DFT results

r2SCAN run on hexagonal Hf in P6₃/mmc, No. 194, point defect Cᵢ, under 1 bar each of CH4 and H2, if no compound forms (remark: this method missed its lab check on heats of solution; beyond the dilute limit, so only a formal value) finished: common logarithm of the equilibrium C-to-host atom ratio in solid solution at 100 °C = 21.6, common logarithm of the equilibrium C-to-host atom ratio in solid solution at 400 °C = 14.3, common logarithm of the equilibrium C-to-host atom ratio in solid solution at 800 °C = 11.2